{"formula": "A15 GaMo3", "xc": "r2SCAN meta-GGA", "ρ [g cm⁻³]": 9.85, "decomposition energy ΔEd (compound minus competing phases) [meV atom⁻¹]": -120, "E_coh per atom [eV/atom]": 5.11, "total DOS at the Fermi energy [per eV per atom]": 0.44}
{"formula": "Al2Sm2SrO7", "sg": "I4/mmm", "xc": "r2SCAN0", "ρ [g cm⁻³]": 6.82, "decomposition energy ΔEd (compound minus competing phases) [meV atom⁻¹]": -19}
{"formula": "YTa2Ru3", "sg": "P4/mmm", "xc": "r2SCAN meta-GGA", "ρ [g cm⁻³]": 12.10, "decomposition energy ΔEd (compound minus competing phases) [meV atom⁻¹]": -8, "E_coh per atom [eV/atom]": 6.94, "total DOS at the Fermi energy [per eV per atom]": 0.30}
{"formula": "Ga3Y5", "sg": "P63/mcm", "xc": "r2SCAN meta-GGA", "ρ [g cm⁻³]": 5.11, "decomposition energy ΔEd (compound minus competing phases) [meV atom⁻¹]": 29, "E_coh per atom [eV/atom]": 4.24, "total DOS at the Fermi energy [per eV per atom]": 0.90}
{"formula": "Ir2Lu", "sg": "Fd-3m", "xc": "r2SCAN meta-GGA", "ρ [g cm⁻³]": 17.88, "decomposition energy ΔEd (compound minus competing phases) [meV atom⁻¹]": 21, "E_coh per atom [eV/atom]": 7.07, "total DOS at the Fermi energy [per eV per atom]": 0.55}
{"formula": "Si5Te6", "sg": "R-3m", "xc": "r2SCAN+D4", "ρ [g cm⁻³]": 5.47, "decomposition energy ΔEd (compound minus competing phases) [meV atom⁻¹]": 241, "total DOS at the Fermi energy [per eV per atom]": 0.25}
{"formula": "In2Ba2Sb3", "sg": "C2/m", "xc": "r2SCAN meta-GGA", "ρ [g cm⁻³]": 5.67, "decomposition energy ΔEd (compound minus competing phases) [meV atom⁻¹]": 43, "E_coh per atom [eV/atom]": 3.17, "total DOS at the Fermi energy [per eV per atom]": 0.18}
{"formula": "AlLu3N2", "sg": "P63/mmc", "xc": "r2SCAN meta-GGA", "ρ [g cm⁻³]": 9.65, "decomposition energy ΔEd (compound minus competing phases) [meV atom⁻¹]": 95, "E_coh per atom [eV/atom]": 5.80, "total DOS at the Fermi energy [per eV per atom]": 0.31}